CCSD(T)//ωB97X-D3(BJ) gives gaseous TiOI (name: iodooxotitanium) (remark: not checked against measurements; probably a little low, as the bonds to iodine come out too short) a VDE (anion) of 1.63 eV. r2SCAN+rVV10 on rescaled rev-vdW-DF2 geometries gives interstitial fluorine just below the rhodium (111) surface (the most weakly bound atom of an adsorbed layer of 10.6 F atoms/nm² (6 per cell), with the others left on the surface, most stable site 2.15 to 4.3 Å deep) (remark: the same calculation in rev-vdW-DF2 missed its lab check on pure metals; the slab may have a lower magnetic state; metastable, as a structure with a displaced host atom lies lower) a ΔE vs. F(ads) of 4.44 eV. DFT-r2SCAN predicts that a Zn atom (bonded to 4 O; 3.95 Å from the defect) at an O vacancy holding one H (charge +1; as H on metal; the missing O was bonded to 1 In, 1 Ga and 2 Zn; nearest metals Zn at 2.0 Å, Zn at 2.0 Å, In at 2.5 Å, Ga at 2.9 Å and Ga at 3.2 Å) in amorphous In-Ga-Zn-O (In:Ga:Zn = 3:1:2) (remark: such values missed their lab check; a learned potential made the glass) has an electric quadrupole interaction constant C_Q(⁶⁷Zn) of 27.1 MHz and an electric-field-gradient (EFG) asymmetry η of 0.69. ωB97M-V//ωB97X-D3(BJ) gives the gas-phase dissociative ionization e⁻ + Nb(O)Me3 → Nb(O)Me2⁺ + CH3 + 2 e⁻ (remark: not checked against measurements) a 0 K thermochemical limit for the reaction of 10.46 eV. r2SCAN on r2SCAN+rVV10 geometries predicts that a freestanding (101)-oriented tetragonal Hf₀.₅Zr₀.₅O₂ (P42/nmc) thin film with a thickness of 10 cation layers (indexed on a 3.6 × 3.6 × 5.2 Å cell, Hf and Zr in alternate planes, bare) (remark: not checked against measurements) has an E_surf (mean of both faces) of 1.27 J/m^2, a ΔE vs. bulk monoclinic (P21/c) of 293.6 meV per cation, a polymorph energy of the bulk from which the slab was cut, measured from the monoclinic (P21/c) bulk of 114.1 meV per cation and an absolute vacuum-level difference between the two surfaces of 0.02 eV. PBEsol + Landauer transport gives C at the Σ11 (332)[1-10] symmetric tilt grain boundary in bcc Mo (interstitial, 1.07 solute atoms per nm²) (remark: the same calculation in r2SCAN missed its lab check on pure metals' clean boundaries; may not be converged) a solute-induced increase in specific grain boundary resistance of 0.010 fΩ m², an areal resistance of 0.895 fΩ m², a mean electron reflectivity of 52.8 % and a Landauer G/A of 0.5892 ×10¹⁵ S/m². DFT (LDA) gives wurtzite-structure AlN containing 4.17 at.% calcium and 4.17 at.% hafnium relative to total cations (stress-free, one quasi-random Al44Ca2Hf2N48 cell, uniform polarization reversal through the layered hexagonal structure) (remark: the same calculation in r2SCAN+rVV10 missed its lab check; real films switch at far lower fields) an intrinsic coercive field from the maximum slope of the switching path, forward of 23.3 MV/cm and an intrinsic switching field from the maximum slope of the energy path, backward of 23.0 MV/cm. detailed balance with unit sticking on rev-vdW-DF2 predicts that MoOI adsorbed on Si-terminated hexagonal MoSi2(10-11) (remark: this method missed its lab check on binding energies) has a log₁₀ of the desorption rate coefficient in s⁻¹ at 200 °C of -40.6, a log₁₀ of the desorption rate coefficient in s⁻¹ at 300 °C of -30.2 and a log₁₀ of the desorption rate coefficient in s⁻¹ at 400 °C of -22.9. transition-state theory on optB88-vdW//r2SCAN+rVV10 gives the reaction N-H* + Ta(NtBu)(NMe2)3 → N-Ta(NtBu)(NMe2)2* + HNMe2 (Ta(NtBu)(NMe2)3 = (tert-butylimido)tris(dimethylamido)tantalum) on amorphous Si₃N₄, surface groups: 4.3 NH₂/nm² + 4.3 NH/nm² (1.16 nm² cell, gas at 10 Pa) (remark: r2SCAN+rVV10 missed its lab check on sticking probabilities; crowded by its periodic images; its edge-sharing tetrahedra may be unusually reactive; one patch of a glass that a learned potential made; the slab has a lower form) a log10 of the net rate per site in s⁻¹ at 150 °C, for this reaction in the absence of competing ones of 4.1, a log10 of the net rate per site in s⁻¹ at 250 °C, for this reaction in the absence of competing ones of 3.3, a log10 of the net rate per site in s⁻¹ at 350 °C, for this reaction in the absence of competing ones of 2.1 and a log10 of the net rate per site in s⁻¹ at 450 °C, for this reaction in the absence of competing ones of 1.2. PBEsol ΔSCF on r2SCAN+rVV10 geometries predicts that a Cl atom (in Cl3Hf; bonded to Hf; one of 3 alike) of the adsorbed product of the step O-H* + HfCl4 → O-HfCl3* + HCl on Si(100)-(2×1), with one OH and one H on each dimer, and every OH on the same side of the row (coverage 0.85 per nm²) (remark: its lab check passed, but had no case like this; the product may have lower forms) has a Cl 2p3/2 BE (vs. E_vac of the adsorbate-free surface, one-point calibration to experiment) of 203.60 eV. rev-vdW-DF2//r2SCAN+rVV10 predicts that the etch reaction 1/2 Al2O3(s) + 3 CH3COOH(g) → Al(CH3COO)3(g) + 1.5 H2O(g) of bulk Al2O3 [R-3c] (remark: only r2SCAN+rVV10 has a lab check's verdict) has an overall reaction energy per atom removed of 0.43 eV. ωB97M-V/SMD//B3LYP-D4 predicts that the aqueous cleavage of the Si-O bond of Si(OH)-O at a corner of the prism Si6O9, on the edge between its two triangles, whose other corners bear H (a cluster model of SiO2) by F⁻ (3 further explicit waters, etchant at 1 mol/L, associative path) (remark: this method missed its lab check) has a Gibbs energy of activation at 25 °C taken as the largest increase from the reactants or any preceding minimum of 59.0 kJ mol⁻¹, a lg(k/s⁻¹) per bond from Eyring theory at 25 °C and c(etchant) = 1 mol/L of 2.5 and a log10 of the dilute-limit bimolecular TST rate constant per bond in M⁻¹ s⁻¹ at 25 °C of 2.5. transition-state theory with Eckart tunneling on PBE0-D3(BJ)//ωB97X-D3(BJ) gives the insertion GeCl₄(g) + SiCl₂(g) → GeCl₃SiCl₃(g) (remark: the same calculation in ωB97M-V missed its lab check on rates; may be far slower at low pressure) a log10 k at 100 °C (high-pressure limit, k in cm³ molecule⁻¹ s⁻¹) of -17.0, a log10 k at 200 °C (high-pressure limit, k in cm³ molecule⁻¹ s⁻¹) of -16.5, a log10 k at 300 °C (high-pressure limit, k in cm³ molecule⁻¹ s⁻¹) of -16.2 and a log10 k at 400 °C (high-pressure limit, k in cm³ molecule⁻¹ s⁻¹) of -15.9. r2SCAN+rVV10 predicts that La-doped zinc-blende Ga₀.₇₅Sc₀.₂₅N (8.33% of cations replaced) (stress-free, one quasi-random Ga32Sc12La4N48 cell) has a volume per cation site of 25.43 Å^3. transition-state theory with Eckart tunneling on ωB97M-V//ωB97X-D3(BJ) gives the metathesis reaction Al(CH₃)₂Cl + SiCl₄ → Al(CH₃)Cl₂ + SiCl₃CH₃ in the gas phase (remark: not checked against measurements) a log10 of the per-collision reaction probability at 100 °C in the high-pressure limit of -18.8, a log10 of the per-collision reaction probability at 200 °C in the high-pressure limit of -16.2, a log10 of the per-collision reaction probability at 300 °C in the high-pressure limit of -14.4 and a log10 of the per-collision reaction probability at 400 °C in the high-pressure limit of -13.1. HSE06 on r2SCAN geometries gives a Ga atom (with a share of the trapped electrons; neighbours O at 1.84, 1.96 and 2.08 Å; nearest metal Zn at 2.41 Å; 2.56 Å from the defect) at interstitial H (charge -1; as a hydroxyl; nearest metals Zn at 2.2 Å, Zn at 2.4 Å, Zn at 2.4 Å, Ga at 2.6 Å and In at 2.9 Å) in amorphous In-Ga-Zn oxide (In:Ga:Zn = 1:1:4) (remark: such values missed their lab check; a learned potential made the glass; it may ionize in a larger cell; metals trap two of the electrons, and in HSE06 such forms are almost never as stable as charge +1) a ⁷¹Ga NMR quadrupolar coupling parameter C_Q of -37.8 MHz and an electric-field-gradient (EFG) asymmetry η of 0.54. transition-state theory on r2SCAN+rVV10 (no better than guessing on published processes) gives the initial uptake of tricarbonyl(trimethylenemethane)ruthenium after the inhibitor acetylacetone (enol) (100 Pa; a layer with a one-molecule gap in each cell wherever it stays) on a-Si₃N₄ [4.3 NH₂ + 4.3 NH per nm²] in comparison with a-SiO₂ [4.1 OH per nm²] (precursor at 10 Pa) (remark: this method missed its lab check on sticking probabilities; first steps on ideal surfaces, not a film's selectivity; one patch of a glass that a learned potential made; the limits are for a further step that takes 1 s or no time; the reference surface relaxed to a lower form; the slab has a lower form; this approach missed its lab check on selectivity) a lower limit of lg(r_Si₃N₄/r_SiO₂) at 150 °C of -6.2, a lower limit of lg(r_Si₃N₄/r_SiO₂) at 250 °C of -6.6, a lower limit of lg(r_Si₃N₄/r_SiO₂) at 350 °C of -5.3, an upper bound on log10(r_Si₃N₄/r_SiO₂) at 150 °C of -2.2, an upper bound on log10(r_Si₃N₄/r_SiO₂) at 250 °C of 0.0 and an upper bound on log10(r_Si₃N₄/r_SiO₂) at 350 °C of 2.2. scalar-relativistic r2SCAN gives an isolated pair of neutral Ti and Zr atoms (lowest electronic state found) an energy of the second-lowest electron configuration found relative to the lowest at r = 1.1 Å of 0.04 eV, an energy of the second-lowest electron configuration found relative to the lowest at r = 1.2 Å of 0.40 eV, an energy of the second-lowest electron configuration found relative to the lowest at r = 1.3 Å of 0.54 eV, an energy of the second-lowest electron configuration found relative to the lowest at r = 1.4 Å of 0.50 eV, an energy of the second-lowest electron configuration found relative to the lowest at r = 1.5 Å of 0.48 eV and an energy of the second-lowest electron configuration found relative to the lowest at r = 1.6 Å of 0.46 eV. r2SCAN on HSE06 geometries predicts that a N–H defect pair (N_C–Hᵢ) in 4H-SiC (4H polytype, charge +1, spin 1/2, on the quasi-cubic site of C, about Cs symmetry, nucleus: C with 4 Si at 1.87 to 1.90 Å, 2.32 Å from the atom with the most spin, mean of 2 alike) (remark: this charge is never the stable one; in a test radical the isotropic part was over 25% off the all-electron value) has an isotropic ¹³C hyperfine coupling constant of 20.1 MHz and an axial component b of the carbon-13 hyperfine tensor (A∥ = a + 2b) of 5.01 MHz. HSE06 on r2SCAN geometries gives the γ-line for a rigid shift of 1/2[11̄0] on the (110) plane of BeTe [F4̄3m] (remark: not checked against measurements; the true top may lie between two points) a γ_us (normal and lateral relaxation) of 876 mJ/m². r2SCAN-D4//ωB97X-D3(BJ) predicts that electron-impact ion-pair formation from gas-phase RuF₂(CO)₄ giving RuF(CO)₄⁺ and F⁻ (remark: not checked against measurements) has a 0 K thermochemical limit for the reaction of 8.41 eV. DFT-HSE06 predicts that a Si dangling bond (backed by two Si and one O) with Sb in place of the Si near the interface of HfO2 on Si(001) (0.5 Å into the Si from interface 1, the upper (001) face of Si against HfO2) (remark: one site in one model; this method missed its lab check) has an a_iso (121Sb, atom with the most spin, q = -1) of 73.2 MHz. transition-state theory on ωB97M-V//r2SCAN+rVV10 with a CCSD(T) cluster correction gives the reaction O-H* + SiH3(NEt2) → O-SiH3* + HNEt2 (first ligand exchange) on OH-covered a-SiO₂ with 4.1 OH nm⁻² (1.45 nm² cell) (remark: r2SCAN+rVV10 missed its lab check on barriers; one patch of a glass that a learned potential made; the products lie above the transition state) a log k (base 10, s⁻¹) relative to an intermediate as the starting state, T = 100 °C of 8.6, a log k (base 10, s⁻¹) relative to an intermediate as the starting state, T = 200 °C of 9.3, a log k (base 10, s⁻¹) relative to an intermediate as the starting state, T = 300 °C of 9.8 and a log k (base 10, s⁻¹) relative to an intermediate as the starting state, T = 400 °C of 10.1. ωB97M-V//r2SCAN+rVV10 predicts that tricarbonyl(trimethylenemethane)ruthenium adsorbed on a full inhibitor layer of butanethiol (bound by BuSH + OH* → C4H9S* + H2O; 2.7 per nm²), less one molecule per cell, on amorphous TiO₂ film surface with an areal OH density of 4.1/nm² (1.46 nm² cell) (remark: not checked against measurements; one patch of a glass that a learned potential made) has a non-dissociative adsorption energy (negative if bound) of -0.68 eV. rev-vdW-DF2 predicts that atomic nitrogen adsorbed as a layer on Si-terminated NiSi₂(111) (1.15 nm² cell) (remark: not checked against measurements; the surface itself rearranges; at best metastable in rev-vdW-DF2; lies above a mixture of thinner and denser layers in rev-vdW-DF2; may be far too high, as forms that rebuild the surface were set aside) has an adlayer formation energy per adsorbate at 5.2/nm², with gas-phase N₂ as the reference state of 0.17 eV. r2SCAN-D4//ωB97X-D3(BJ) predicts that the gas-phase dissociation Hf(NMe2)2(OMe) → Hf(NMe2)2 + OCH3 (remark: not checked against measurements) has a D_0 of 5.14 eV. ωB97M-V//ωB97X-D3(BJ) predicts that the gas-phase dissociative ionization e⁻ + InCl2(NMe2) → InCl2 + NMe2⁺ + 2 e⁻ (remark: not checked against measurements; a ground state's spin is unsure; the ion is taken intact, though it has a lower isomer) has a 0 K thermochemical limit for the reaction of 11.19 eV. r2SCAN+rVV10//PBE0-D3(BJ) predicts that the gas-phase reaction RuI3 → RuI2 + I (remark: not checked against measurements; spin-orbit coupling is treated only roughly) has a heat of reaction, ΔH, at 298 K of 198.0 kJ mol⁻¹. ωB97X-D3(BJ) predicts that gaseous GeFCl2 (name: dichlorofluorogermyl radical) has a harmonic vibrational frequency of mode 1 of 6 (ascending order) of 132 cm⁻¹, a harmonic vibrational frequency of mode 2 of 6 (ascending order) of 186 cm⁻¹, a harmonic vibrational frequency of mode 3 of 6 (ascending order) of 204 cm⁻¹, a harmonic vibrational frequency of mode 4 of 6 (ascending order) of 417 cm⁻¹, a harmonic vibrational frequency of mode 5 of 6 (ascending order) of 450 cm⁻¹ and a harmonic vibrational frequency of mode 6 of 6 (ascending order) of 706 cm⁻¹. PBE0-D3(BJ) predicts that gaseous [GaMe2Br]2 has a molecular dipole moment of 0.01 D, an E_HOMO of -7.54 eV, a calculated HOMO–LUMO gap of 7.03 eV, a ZPE of 385.1 kJ mol⁻¹, a standard molar entropy at 298 K of 548 J/(mol K) and a harmonic wavenumber of the strongest infrared band of 782 cm⁻¹. PBEsol + spin-orbit coupling + Landauer transport predicts that the Σ5(210)[001] symmetric tilt GB in fcc Ir (remark: the same calculation in r2SCAN missed its lab check) has an areal resistance of 0.498 fΩ m², a mean electron reflectivity of 49.4 % and a Landauer G/A of 0.9911 ×10¹⁵ S/m². r2SCAN+rVV10 gives Ce-substituted HfO₂ with the tetragonal P42/nmc structure and an Ce cation fraction of 25% (stress-free, one quasi-random Hf24Ce8O64 cell) (remark: the tetragonal cell is distorted, and is tetragonal only on average; the cell is held, and may deform if free) an average dynamical charge of Ce, Born (transverse) of 5.43 e, an average dynamical charge of Hf, Born (transverse) of 5.37 e and an average dynamical charge of O, Born (transverse) of -2.69 e.